Within transition-state theory on r2SCAN+rVV10 (no better than guessing on published processes), the initial uptake of bis(cyclopentadienyl)ruthenium after the inhibitor pyridine (100 Pa; a layer with a one-molecule gap in each cell wherever it stays) on bare TiN(100) versus amorphous SiO2 with 4.1 OH per nm² (precursor at 10 Pa) (remark: this method missed its lab check on sticking probabilities; first steps on ideal surfaces, not a film's selectivity; one patch of a glass that a learned potential made; the limits are for a further step that takes 1 s or no time; the slab has a lower form; this approach missed its lab check on selectivity; uptake on TiN(100) is rough) is found to have a lower limit of log10 of the uptake rate on TiN(100) over that on SiO2 (150 °C) of -12.5, a lower limit of log10 of the uptake rate on TiN(100) over that on SiO2 (250 °C) of -13.3, a lower limit of log10 of the uptake rate on TiN(100) over that on SiO2 (350 °C) of -12.8, a upper limit of log10 of the uptake rate on TiN(100) over that on SiO2 (150 °C) of -2.3, a upper limit of log10 of the uptake rate on TiN(100) over that on SiO2 (250 °C) of -2.7 and a upper limit of log10 of the uptake rate on TiN(100) over that on SiO2 (350 °C) of -2.9.